Q: What does PBEsol give for Be solute at the Cu(111)∥bcc-Ta(110) CSL interface (areal solute density 1/0.78 nm⁻², commensurate 14:10 surface cells, θ = 10.2°, ε(Ta) = 3.1%, -2.7%) (remark: the same calculation in r2SCAN missed its lab check; an idealized interface, with no sites tried inside the Ta; the conductor would break within itself first)?
A: The effect of solute on work of separation, per solute atom, Rice-Wang (positive = cohesion-enhancing, negative = embrittling), Cu-side fracture surface carrying the solute is 0.25 eV.

Task: estimate the RPBE result for Mo substituting for Ru at the coincidence interface of RuAl(110) with Si-terminated 3C-SiC(111) (one solute atom per 1.64 nm², matched at 13:20 surface cells, rotated by 16.1°, SiC strained by 0.8% and -1.3%) (remark: the same calculation in r2SCAN missed its lab check; an idealized interface, with no sites tried inside the SiC; includes a transfer of charge that parted faces wouldn't have).
Answer: free-surface minus interface segregation energy per solute atom (Rice-Wang, negative = embrittling), with the solute on the SiC fracture surface 1.12 eV

Q: What does RPBE give for B at the Mo(110)/TiN(001) coincidence interface (area per solute 0.84 nm², supercell with 12:10 surface cells, rotation angle 26.2°, in-plane strains in TiN of -1.9% and -4.1%) (remark: the same calculation in r2SCAN missed its lab check; an idealized interface, with no sites tried inside the TiN; the fracture surfaces are metastable)?
A: The free-surface minus interface segregation energy per solute atom (Rice-Wang, negative = embrittling), with the solute on the TiN fracture surface is 4.05 eV.

Q: What does PBEsol give for copper at the coincidence-lattice interface between Mo(110) and the Si-terminated (111) face of cubic 3C-SiC (area per solute 0.84 nm², supercell with 6:5 surface cells, rotation angle 19.5°, in-plane strains in SiC of 2.3% and 0.2%) (remark: the same calculation in r2SCAN missed its lab check; an idealized interface, with no sites tried inside the SiC; includes a transfer of charge that parted faces wouldn't have)?
A: The free-surface minus interface segregation energy per solute atom (Rice-Wang, negative = embrittling), with the solute on the SiC fracture surface is -0.45 eV.

Task: estimate the r2SCAN result for substitutional P on Al sites at the IrAl(110)/TaN(0001) interface (WC-type TaN, Ta-terminated) (area per solute 1.14 nm², supercell with 9:16 surface cells, rotation angle 5.9°, in-plane strains in TaN of -0.4% and -4.2%) (remark: this method missed its lab check; an idealized interface, with no sites tried inside the TaN; the host has moments that may be an artifact; the conductor would break within itself first).
Answer: free-surface minus interface segregation energy per solute atom (Rice-Wang, negative = embrittling), with the solute on the TaN fracture surface -0.38 eV and solute-induced change in the work of separation per unit area, with the solute left on the TaN fracture surface -0.05 J m⁻²

Task: estimate the PBEsol result for the Pt atom at the [1-100]-axis symmetric tilt grain boundary on the (11-21) plane of hcp Ru (A = 0.84 nm² per solute) (remark: only its sign in r2SCAN was checked against measurements).
Answer: Rice-Wang change in work of separation per solute atom, solute at its most stable site on either fracture surface (negative if embrittling) -0.74 eV

Q: What does rev-vdW-DF2 give for niobium at the coincidence interface joining Mo(110) to a graphene bilayer (solute coverage of one atom per 1.12 nm², surface unit cells matched 16:22, relative rotation 6.2°, -0.1% and -2.6% strain on graphene) (remark: the same calculation in r2SCAN missed its lab check; an idealized interface, with no sites tried inside the graphene)?
A: The Rice–Wang ΔW_sep per solute atom (solute on the graphene fracture surface, < 0 if embrittling) is 6.70 eV.

Task: estimate the r2SCAN result for Al at the Cu(111)/β-Si3N4(0001) coincidence interface (area per solute 0.50 nm², supercell with 9:1 surface cells, rotation angle 0°, in-plane strains in Si3N4 of -0.3% and -0.3%) (remark: this method missed its lab check; an idealized interface, with no sites tried inside the Si3N4; the fracture surfaces are metastable; may not be fully relaxed; the conductor would break within itself first; holds only for this coverage, as the guest rebuilds the face; includes a transfer of charge that parted faces wouldn't have).
Answer: free-surface minus interface segregation energy per solute atom (Rice-Wang, negative = embrittling), with the solute on the Si3N4 fracture surface -1.24 eV and solute-induced change in the work of separation per unit area, with the solute left on the Si3N4 fracture surface -0.40 J m⁻²

Task: estimate the RPBE result for Cu (fcc) sigma-7 (321)[-111] symmetric tilt grain boundary with N solute (A = 0.96 nm² per solute) (remark: only its sign in r2SCAN was checked against measurements).
Answer: Rice-Wang change in work of separation per solute atom, solute at its most stable site on either fracture surface (negative if embrittling) -0.47 eV

Task: estimate the PBEsol result for nickel at the coincidence-lattice interface of rhodium (111) with the tantalum-terminated (0001) face of WC-type TaN (area per solute 1.00 nm², supercell with 16:13 surface cells, rotation angle 13.9°, in-plane strains in TaN of 1.5% and 1.5%) (remark: the same calculation in r2SCAN missed its lab check; an idealized interface, with no sites tried inside the TaN; the conductor would break within itself first).
Answer: effect of solute on work of separation, per solute atom, Rice-Wang (positive = cohesion-enhancing, negative = embrittling), Rh-side fracture surface carrying the solute 0.21 eV

Task: estimate the r2SCAN result for Ti_Mo at the coincidence interface of tetragonal MoSi2(110) with 3C-SiC(111) terminated by Si (area per solute 0.71 nm², supercell with 4:9 surface cells, rotation angle 0.1°, in-plane strains in SiC of -2% and -2.3%) (remark: this method missed its lab check; an idealized interface, with no sites tried inside the SiC).
Answer: free-surface minus interface segregation energy per solute atom (Rice-Wang, negative = embrittling), with the solute on the MoSi2 fracture surface 0.03 eV and solute-induced change in the work of separation per unit area, with the solute left on the MoSi2 fracture surface 0.01 J m⁻²

Q: What does RPBE give for Co substituting for Al at the Σ7 (321)[-111] symmetric tilt grain boundary in CsCl-type NiAl (one solute atom per 0.92 nm²) (remark: not checked against measurements)?
A: The Rice-Wang change in work of separation per solute atom, solute left in its as-cleaved position (negative if embrittling) is 0.44 eV.

Q: What does PBEsol give for NiAl(110)/α-quartz SiO2(0001) CSL heterointerface (O-terminated SiO2) with interstitial C (area per solute 1.74 nm², supercell with 15:8 surface cells, rotation angle 30°, in-plane strains in SiO2 of 2.9% and 0.8%) (remark: the same calculation in r2SCAN missed its lab check; an idealized interface, with no sites tried inside the SiO2; the partner has distorted; the fracture surfaces are metastable; the conductor would break within itself first; the bare oxygen-rich face may have a lower form)?
A: The free-surface minus interface segregation energy per solute atom (Rice-Wang, negative = embrittling), with the solute on the NiAl fracture surface is -0.41 eV.

Q: What does PBEsol give for As in the Mo Σ17 (530)[001] symmetric tilt GB (bcc) (A = 0.87 nm² per solute) (remark: only its sign in r2SCAN was checked against measurements)?
A: The Rice-Wang change in work of separation per solute atom, solute left in its as-cleaved position (negative if embrittling) is -1.81 eV.

Task: estimate the RPBE result for Cl substituting for Ni at the coincidence interface of Si-terminated NiSi2(111) with Ta-terminated WC-type TaN(0001) (one solute atom per 0.88 nm², matched at 7:12 surface cells, rotated by 10.9°, TaN strained by -1% and -1%) (remark: the same calculation in r2SCAN missed its lab check; an idealized interface, with no sites tried inside the TaN; the conductor would break within itself first).
Answer: free-surface minus interface segregation energy per solute atom (Rice-Wang, negative = embrittling), with the solute on the TaN fracture surface -3.87 eV

Q: What does r2SCAN give for Mn at the Ru(0001)/N-terminated wurtzite AlN(000-1) coincidence interface (area per solute 0.76 nm², supercell with 4:3 surface cells, rotation angle 30°, in-plane strains in AlN of 0.5% and 0.5%) (remark: this method missed its lab check; an idealized interface, with no sites tried inside the AlN)?
A: The effect of solute on work of separation, per solute atom, Rice-Wang (positive = cohesion-enhancing, negative = embrittling), Ru-side fracture surface carrying the solute is 0.05 eV and the segregation-induced change in ideal work of fracture per unit area, solute ending up on the Ru fracture surface is 0.01 J m⁻².